| crystal | symmetry | system | theory | remark | result |
|---|---|---|---|---|---|
| gas-phase electron-impact dissociative ionization e + SiF2Cl2 → SiFCl2⁺ + F + 2e | - | - | B2GP-PLYP-D3(BJ)//ωB97X-D3(BJ) | not checked against measurements | thermochemical threshold energy at 0 K 14.82 eV |
| melt-quenched amorphous InGaZnO4 (quench rate 270 K/ps) | - | In atom (bonded to 5 O; 3.55 Å from the defect) at an O vacancy (charge 0; the missing O was bonded to 1 In, 1 Ga and 2 Zn; nearest metals Ga at 1.5 Å, In at 1.9 Å, Zn at 2.2 Å, Zn at 2.5 Å and In at 3.5 Å) | r2SCAN meta-GGA | not checked against measurements; a learned potential made the glass; with the core hole its sign may differ | initial-state In 1s binding-energy shift (relative to its element's mean in the defect-free film) 0.33 eV; initial-state In 1s binding-energy shift (relative to the same atom without the defect) -0.01 eV |
| polar orthorhombic (Pca21) Hf0.5Zr0.5O2 with Lu on 12.5% of the cation sites and Nb on 12.5% of the cation sites | - | stress-free, one quasi-random Hf12Zr12Lu4Nb4O64 cell, uniform polarization reversal through the tetragonal structure | r2SCAN meta-GGA | the same calculation in r2SCAN+rVV10 missed its lab check; real films switch at far lower fields | intrinsic coercive field from the path's steepest slope (forward) 9.6 MV/cm; intrinsic coercive field from the path's steepest slope (backward) 10.8 MV/cm |
| third intermediate in the aqueous cleavage of the Si-O bond of SiF3-OSi(CH3)3 (a cluster model of a silylated oxide or low-k film) by water | - | 3 further explicit waters, in pure water, associative path; at this point: adduct | B3LYP-D4/C-PCM | - | Si-O distance (bond to the leaving group) 1.829 Å |
| gaseous AlMe2(CH2tBu) | - | name: dimethyl(neopentyl)aluminium | r2SCAN-D4//ωB97X-D3(BJ) | not checked against measurements; the ion is at best metastable | adiabatic electron affinity 0.16 eV; anion vertical detachment energy 0.90 eV |
| 1T-HfS2 | P-3m1 | H on S's site | HSE06 hybrid DFT | - | distance from the H atom to its nearest neighbour, Hf (charge +1) 2.26 Å; displacement of the H atom from the lattice site (charge +1) 0.80 Å; distance from the H atom to its nearest neighbour, Hf (charge 0) 2.26 Å; displacement of the H atom from the lattice site (charge 0) 0.80 Å |
| polar orthorhombic (Pca21) Hf0.5Zr0.5O2 with Sc on 12.5% of the cation sites and compensating vacancies on 3.12% of the O sites | - | ε_biax = -2%, (111) film, one Hf14Zr14Sc4O62 SQS, monodomain, axes: 1 long, 3 along P (P = 0 in fluorite) | DFT (PBEsol) | not checked against measurements; the polar phase is strongly distorted | piezoelectric constant e31 1.87 C/m²; piezoelectric constant e32 -2.00 C/m²; piezoelectric constant e15 0.39 C/m²; piezoelectric constant e24 1.25 C/m² |
| wet-etch step in which aqueous HF2⁻ breaks the Si-O bond of the SiO2 cluster model Si(OSiH3)2(OH)-OH | - | extra explicit waters: 3, etchant: 1 M, mechanism: associative | LC-ωPBE-D3(BJ)/SMD//B3LYP-D4 | this method missed its lab check; the change with temperature is unreliable | log10 of the Eyring rate per bond in s⁻¹ (80 °C, 1 mol/L of etchant) 2.5 |
| the gas-phase dissociation Nb(NtBu) → Nb + NtBu | - | - | ωB97M-V//ωB97X-D3(BJ) | not checked against measurements; unsure, as CCSD(T) disagrees | bond dissociation energy at 0 K 5.04 eV |
| hafnium(IV) oxide | P21/c, #14 | baddeleyite cell with a < b < c and β = 100°, tensile strain along [10-1] under uniaxial-stress conditions | r2SCAN meta-GGA | - | true tensile stress (at 1% tensile strain) 1.64 GPa; true tensile stress (at 2.5% tensile strain) 4.32 GPa; true tensile stress (at 5% tensile strain) 9.10 GPa; true tensile stress (at 7.5% tensile strain) 13.8 GPa; true tensile stress (at 8.8% tensile strain) 16.0 GPa; true tensile stress (at 10% tensile strain) 17.3 GPa |
| gas-phase dissociative ionization e⁻ + GeEt3 → GeEt2⁺ + C2H5 + 2 e⁻ | - | - | ωB97M-V//ωB97X-D3(BJ) | not checked against measurements | thermochemical threshold energy at 0 K 9.45 eV |
| the gas-phase dissociative ionization e⁻ + SnF4(thf) → SnF3(thf)⁺ + F + 2 e⁻ | - | thf: tetrahydrofuran | r2SCAN-D4//ωB97X-D3(BJ) | not checked against measurements | thermochemical threshold energy at 0 K 12.23 eV |